Calculated properties

Within r2SCAN, α-cristobalite silica in P41212 is found to have an energy relative to the C2221 structure of -1.83 meV/atom.
cubic barium titanate in Pm-3m was studied in SevenNet-l3i5+D3(BJ) (machine-learned potential), where its energy relative to the C2221 structure equals -0.49 meV/atom.
Within rSCAN, SnO2 in P6222 (remark: doubtful: it includes the strain energy of another functional's geometry) is found to have an energy relative to the C2221 structure of 22.33 meV/atom.
Within AM05, Y3TaO7 in Cmcm (remark: doubtful: it includes the strain energy of another functional's geometry) is found to have an energy relative to the C2221 structure of 2.97 meV/atom.